Computed values

At the r²SCAN, from the Fermi surface level, C15 Ru2La shows an average Drude plasma frequency of 3.84 eV.

According to PBE, from the Fermi surface, Y2CI (space group #194) has an average Drude plasma frequency of 2.81 eV.

At the r²SCAN+rVV10, from the Fermi surface level, Ni2SbTe2 (space group #164) shows an average Drude plasma frequency of 4.43 eV.

According to r²SCAN+rVV10, from the Fermi surface, Be4PtRh2 (space group #139) has an average Drude plasma frequency of 6.18 eV.

At the r²SCAN, from the Fermi surface level, TiCo2Rh (space group P4/mmm) shows an average Drude plasma frequency of 4.25 eV.

At the r²SCAN, from the Fermi surface level, Zn4La3NaI2 (space group #166) shows an average Drude plasma frequency of 1.15 eV.

At the r²SCAN+rVV10, from the Fermi surface level, Zr3Sb (space group #121) shows an average Drude plasma frequency of 1.57 eV.

According to r²SCAN, from the Fermi surface, La2CuGe6 (space group Amm2) has an average Drude plasma frequency of 3.55 eV.

At the r²SCAN, from the Fermi surface level, Zr3CCl4 (space group P3m1) shows an average Drude plasma frequency of 2.23 eV.

At the r²SCAN+rVV10, from the Fermi surface level, ordered Ba0.5Sr0.5Pt (space group #187) shows an average Drude plasma frequency of 1.65 eV.

According to r²SCAN+rVV10, from the Fermi surface, Ac3La3B2N7 (space group #8) has an average Drude plasma frequency of 1.73 eV.

At the r²SCAN, from the Fermi surface level, D022 TiAl3 (space group I4/mmm) shows an average Drude plasma frequency of 4.41 eV.

At the r²SCAN+rVV10, from the Fermi surface level, Mo3KSe9 (space group #1) shows an average Drude plasma frequency of 1.81 eV.

At the r²SCAN, from the Fermi surface level, SnBa3N (space group #221) shows an average Drude plasma frequency of 2.86 eV.

At the r²SCAN, from the Fermi surface level, BeCuNi2 (space group #225) shows an average Drude plasma frequency of 5.26 eV.

At the r²SCAN, from the Fermi surface level, β-Mn-type Re2Mo3C shows an average Drude plasma frequency of 2.23 eV.

At the r²SCAN, from the Fermi surface level, TiCuTe2 (space group #156) shows an average Drude plasma frequency of 0.44 eV.

According to r²SCAN, from the Fermi surface, Rh2YSi2 (space group #139) has an average Drude plasma frequency of 4.33 eV.

At the r²SCAN+rVV10, from the Fermi surface level, SrSn (space group Cmcm) shows an average Drude plasma frequency of 2.58 eV.

According to r²SCAN, from the Fermi surface, Pd3HgPbSe2 (space group R-3m) has an average Drude plasma frequency of 3.04 eV.

At the r²SCAN+rVV10, from the Fermi surface level, PtIr2ThB2 (space group #65) shows an average Drude plasma frequency of 5.55 eV.

According to PBE, from the Fermi surface, Ba4CdSi6 (space group P-6m2) has an average Drude plasma frequency of 1.90 eV.

At the r²SCAN, from the Fermi surface level, ZrCu2P2 (space group P-3m1) shows an average Drude plasma frequency of 2.74 eV.

According to r²SCAN, from the Fermi surface, CdCu2Y2 (space group #127) has an average Drude plasma frequency of 4.37 eV.

At the r²SCAN, from the Fermi surface level, Bi6BaCs (space group #166) shows an average Drude plasma frequency of 2.82 eV.

According to r²SCAN+rVV10, from the Fermi surface, ScRu2 (space group P63/mmc) has an average Drude plasma frequency of 4.04 eV.

At the r²SCAN+rVV10, from the Fermi surface level, Sr2InGe (space group Amm2) shows an average Drude plasma frequency of 2.22 eV.

According to r²SCAN+rVV10, from the Fermi surface, NiLi2C (space group #191) has an average Drude plasma frequency of 5.44 eV.

At the r²SCAN, from the Fermi surface level, Ni3P (space group R3) shows an average Drude plasma frequency of 2.45 eV.

At the PBEsol, from the Fermi surface level, Co3LuB2 (space group #191) shows an average Drude plasma frequency of 4.46 eV.

According to r²SCAN+rVV10, from the Fermi surface, Li4Ir2PdPt2 (space group R-3m) has an average Drude plasma frequency of 6.07 eV.

At the r²SCAN+rVV10, from the Fermi surface level, Ti3Mo3Ge2 (space group R32) shows an average Drude plasma frequency of 2.50 eV.